bond cleavage in CH3CH2OH* to yield CH3CHOH* and H* on Ru(0001) with an acetylacetonate adlayer of 2.5 ligands nm⁻², 1.59 nm² cell, acac: acetylacetonate | r2SCAN+rVV10//rev-vdW-DF2 (remark: the same calculation in rev-vdW-DF2 missed its lab check on clean surfaces' barriers; any barrier to entering the layer is left out) | apparent activation barrier, referenced to the gas-phase reactant: -0.21 eV
H abstraction from H2O* to give OH* and H* on Mo(321) bearing 1.2 PhEt per nm², 1.67 nm² cell, PhEt: ethylbenzene | r2SCAN+rVV10//rev-vdW-DF2 (remark: the same calculation in rev-vdW-DF2 missed its lab check on clean surfaces' barriers; any barrier to entering the layer is left out) | apparent activation barrier, referenced to the gas-phase reactant: -0.49 eV
reaction Rh(EtCp)(cod)* → Rh(EtCp)* + cod* on Rh(111) precovered with 1.3 (EtCp) per nm², 1.57 nm² cell, cod: 1,5-cyclooctadiene | optB88-vdW//rev-vdW-DF2 (remark: the same calculation in rev-vdW-DF2 missed its lab check on clean surfaces' barriers; any barrier to entering the layer is left out; DFT didn't follow the whole path) | apparent activation barrier, referenced to the gas-phase reactant: -0.09 eV